{"compound": "Co substitutional at the Zr site of freestanding single-layer 1T-ZrSe2", "method": "r²SCAN+rVV10", "remark": "depends on the cell's size; a carrier spreads over the cell; not checked against measurements", "formation energy when neutral (from hcp Co and hcp Zr) [eV]": 5.15}
{"compound": "reactant complex of the gas-phase ligand exchange AlH(C2H5)2 + AlH3 → AlH2(C2H5) + AlH2(C2H5)", "system": "multiplicity: singlet", "method": "PW6B95-D3(BJ)//ωB97X-D3(BJ)", "remark": "not checked against measurements", "298 K enthalpy referenced to the isolated reactants [kJ/mol]": -155.2}
{"compound": "elementary step *SiH3N(C(CH3)(NCH(CH3)2))(CH(CH3)2) → *SiH2N(C(CH3)(NCH(CH3)2))(CH(CH3)2) + *H on δ-Ni2Si(100) (Ni-terminated, axes b < a < c)", "method": "rev-vdW-DF2", "remark": "this method missed its lab check; a lower, chelated state may have been missed; it probably has a faster way to split; the top lies below the separated reactants or products", "activation energy from the adsorbed reactant [eV]": -0.02}
{"compound": "ZrO2 with the monoclinic P21/c structure and dual cation substitution by Y (6.25%) and V (6.25%)", "system": "σ = 0, single SQS configuration, Zr28Y2V2O64", "method": "r²SCAN", "remark": "not checked against measurements", "theoretical band gap (counting any defect levels) [eV]": 2.2}
{"compound": "alpha-quartz SiO2", "system": "boron interstitial, spin-polarized, total moment 1 μB at charge state +2 and 0 μB at charge state +1, not the lowest-energy structure but a metastable one at charge state +1", "method": "HSE06", "remark": "one charge is never the lowest (negative U); one vibration describes it poorly; such barriers missed their lab check, and real ones can be far lower", "classical barrier for electron capture at charge state +2 (configuration-coordinate diagram) [eV]": 1.52, "electron capture barrier from Marcus theory (initial charge state +2) [eV]": 0.16, "classical hole trapping barrier from configuration-coordinate potential energy curves, defect charge +1 before capture [eV]": 0.04, "nonradiative hole capture barrier in the Marcus approximation, charge state +1 before capture [eV]": 0.06}
{"compound": "Al/Ru(0001) (single adatom, 3% biaxial tensile strain)", "method": "r²SCAN+rVV10", "remark": "this method missed its lab check on metal adatoms", "energy change on adsorbing an isolated atom on the surface (negative if bound) [eV]": -4.766}
{"compound": "Si3Ge:P (host space group P-4m2, [P] = 3.8×10²⁰ cm⁻³, 1.04% of Si sites)", "system": "ordered alloy, supercell with periodic neutral dopants, site neighbouring 4 Si, lattice constants from r2SCAN for the undoped host, -42m site, no spin-orbit", "method": "LAK on r²SCAN geometries", "remark": "not checked against measurements; another form is close in energy, and other methods may prefer it", "height of the Fermi level above the conduction band bottom for rigid-band doping of the pure crystal to the same free-electron density [eV]": 0.268, "rigid-band density of states at the Fermi level of the undoped host at the same electron concentration [per eV per cm³]": 3.2e+21}
{"compound": "gas-phase ion-pair formation e⁻ + Ti(OMe)4(NHMe2) → Ti(OMe)4⁻ + HNMe2⁺ + e⁻", "method": "PBE0-D3(BJ)//ωB97X-D3(BJ)", "remark": "not checked against measurements", "Eth (thermochemical, 0 K) [eV]": 8.27}
{"compound": "beta-Ga2O3", "space_group": "C2/m", "system": "Na on Ga's site, octahedral Ga site, neutral, 1e20 defects/cm³", "method": "HSE06 (partly with r²SCAN force constants) + T-matrix and Boltzmann transport", "remark": "the same calculation in r2SCAN missed its lab check; rough, as an atom is too loosely held to be harmonic", "mean phonon-defect scattering rate τ⁻¹ at 1.5 THz from the force-constant perturbation VK alone [ns⁻¹]": 210, "mean phonon-defect scattering rate τ⁻¹ at 2 THz from the force-constant perturbation VK alone [ns⁻¹]": 57, "mean phonon-defect scattering rate τ⁻¹ at 3 THz from the force-constant perturbation VK alone [ns⁻¹]": 140, "mean phonon-defect scattering rate τ⁻¹ at 4 THz from the force-constant perturbation VK alone [ns⁻¹]": 130, "mean phonon-defect scattering rate τ⁻¹ at 6 THz from the force-constant perturbation VK alone [ns⁻¹]": 130}
{"compound": "Al–N bond cleavage in Al(OH)F(H2O)-NHAl(OH)2(H2O) (a cluster model of AlN) by HF together with H3O⁺ in aqueous solution", "system": "with 3 extra waters treated explicitly, 1 mol L⁻¹ preassembled etchant, metal first coordinates the incoming group", "method": "B3LYP-D4/C-PCM", "remark": "this method missed its lab check; the metal has fewer neighbors than in many solids, so may react far more easily than its film; the metal may hold too few waters; ωB97M-V's barriers on metals are below measured ones; forms with a further bridge, which can be much lower, were left out", "Gibbs energy change at 25 °C on going from the structure at the foot of the ωB97M-V barrier to the one at its top [kJ/mol]": 69.6}
{"compound": "superlattice of alternating (001) layers of anatase TiO2 and SiO2", "system": "2/1 period, free-standing, C2/c, ideal anatase parent axes, a ≤ b, one domain at 0 K, constant strain", "method": "LDA", "remark": "the same calculation in r2SCAN+rVV10 missed its lab check", "lowest principal static k-value": 12.5, "intermediate principal static relative permittivity": 17.7, "static dielectric constant εs (largest principal component)": 18.1}
{"compound": "GaP", "system": "oxygen-magnesium pair (O(P)–Mg(Ga)), charge -1, spin 1/2, about Cs symmetry, nucleus: Mg with 1 O at 2.00 Å and 3 P at 2.53 to 2.54 Å, part of the defect, 3.41 Å from the atom with the most spin", "method": "HSE06", "remark": "the isotropic part lacks core polarization", "smallest-magnitude principal value of the ²⁵Mg hyperfine tensor [MHz]": -1.83, "²⁵Mg principal hyperfine coupling constant of intermediate magnitude [MHz]": -1.90, "largest-magnitude principal value of the ²⁵Mg hyperfine tensor [MHz]": -3.12}
{"compound": "clean, 2×1-reconstructed (001) face of silicon", "system": "band of the scissor of GeH2 bonded to two Ge (mixed with the scissor of GeH2 bonded to Ge; one mode per cell) at the reacting site after the step Ge2H6(g) → Ge2H5* + H* (at the two atoms of one dimer (bare Ge and bare Ge)), lateral cell size 2.4 nm²", "method": "rev-vdW-DF2", "remark": "not checked against measurements; the product may have lower forms", "absolute IR intensity A per cell (E-field perpendicular to the surface) [km/mol]": 41}
{"compound": "gas-phase abstraction SiH(N(CH3)2)3 + NH2 → Si(N(CH3)2)3 + NH3", "method": "transition-state theory with Eckart tunneling on PBE0-D3(BJ)//ωB97X-D3(BJ)", "log10 k at 100 °C (high-pressure limit, k in cm³ molecule⁻¹ s⁻¹)": -12.3, "log10 k at 200 °C (high-pressure limit, k in cm³ molecule⁻¹ s⁻¹)": -12.3, "log10 k at 300 °C (high-pressure limit, k in cm³ molecule⁻¹ s⁻¹)": -12.3, "log10 k at 400 °C (high-pressure limit, k in cm³ molecule⁻¹ s⁻¹)": -12.3}
{"compound": "amorphous phase of In-Ga-Zn-O with 1:4:1 cation stoichiometry", "system": "O atom (bonded to 1 In and 2 Ga at 1.85 to 2.11 Å), pristine structure from quench run 3", "method": "r²SCAN with semicore states", "remark": "such values missed their lab check; a learned potential made the glass", "¹⁷O quadrupolar coupling constant C_Q [MHz]": 5.49}
{"compound": "monoclinic ZrO2", "space_group": "P21/c, No. 14", "system": "silicon-nitrogen pair (Si(Zr)–N(O)), charge +2, spin 1/2, on the O site with 3 Zr at a mean 2.09 Å, about C1 symmetry, nucleus: O with 3 Zr at 2.05 to 2.13 Å, 2.66 Å from the atom with the most spin", "method": "HSE06", "¹⁷O A_iso [MHz]": -12.9, "axial component of the ¹⁷O hyperfine tensor, (A∥ − A_iso)/2 [MHz]": -3.10, "quadrupolar coupling constant χ of oxygen-17 [MHz]": -0.84, "electric field gradient asymmetry parameter": 0.55, "net unpaired spin inside the atomic Voronoi polyhedron [electrons]": 0.020, "site-projected net spin of s character (PAW sphere) [electrons]": 0.002}